Crystal; Space group; System; Functional; Average DOS within approximately ±0.4 eV of the Fermi level [states/eV per atom]
TiSn₂TaS₈; -; two-dimensional crystal; rev-vdW-DF2; 0.244
In3Ga3N4As2; Cm; neutral In vacancy (next to 3 N), 36-atom cell; r²SCAN; 0.088